DFT results

Compound, Case, Functional, Remark, Core-level O 1s binding-energy shift (relative to its element's mean in the defect-free film) [eV]
amorphous InGaZnO4 of low density (5.53 g/cm³), "O atom (neighbours Ga at 1.89 Å (which has 5 O), Zn at 1.94 Å (4 O), Zn at 1.95 Å (4 O); 2.92 Å from the defect) at interstitial H (charge -1; as H on metal; nearest metals Zn at 1.6 Å, Zn at 1.7 Å, In at 2.3 Å, Ga at 3.3 Å and Zn at 3.5 Å)", r2SCAN ΔSCF, "not checked against measurements; a learned potential made the glass; usually not the lowest form at this charge; without the cell's charged background, about 0.2 eV higher per unit of positive charge", -0.38